Computed values

lone Cu adatom on biaxially stretched single-layer WS₂ (3% tensile strain) by transition-state theory on HSE06//r²SCAN+rVV10 with r²SCAN+rVV10's prefactor (remark: the same calculation in r2SCAN+rVV10 missed its lab check on barriers) => hop frequency per pathway in the easiest direction at 25 °C 7.8e+08 s⁻¹, hop frequency per pathway in the easiest direction at 100 °C 4.5e+09 s⁻¹, hop frequency per pathway in the easiest direction at 250 °C 3.3e+10 s⁻¹, hop frequency per pathway in the easiest direction at 400 °C 1e+11 s⁻¹
isolated Mn(ads) on biaxially strained Cu(100) (ε = −1.5%, compressive) by transition-state theory on r²SCAN+rVV10 (remark: not checked against measurements) => hop frequency per pathway in the easiest direction at 25 °C 570000 s⁻¹, hop frequency per pathway in the easiest direction at 100 °C 1.3e+07 s⁻¹, hop frequency per pathway in the easiest direction at 250 °C 4.6e+08 s⁻¹, hop frequency per pathway in the easiest direction at 400 °C 3.3e+09 s⁻¹
F adatom on Al(110) by transition-state theory on PBEsol with r²SCAN+rVV10's prefactor (remark: the same calculation in r2SCAN+rVV10 missed its lab check on barriers) => hop frequency per pathway in the easiest direction at 25 °C 2.6e+09 s⁻¹, hop frequency per pathway in the easiest direction at 100 °C 1e+10 s⁻¹, hop frequency per pathway in the easiest direction at 250 °C 5e+10 s⁻¹, hop frequency per pathway in the easiest direction at 400 °C 1.2e+11 s⁻¹
single Co adatom on a coherently strained Ru bilayer on a substrate of Rh(111) by transition-state theory on PBEsol (remark: not checked against measurements; the added element's arrangement is assumed) => hop frequency per pathway in the easiest direction at 25 °C 1.1e+07 s⁻¹, hop frequency per pathway in the easiest direction at 100 °C 1.4e+08 s⁻¹, hop frequency per pathway in the easiest direction at 250 °C 2.5e+09 s⁻¹, hop frequency per pathway in the easiest direction at 400 °C 1.3e+10 s⁻¹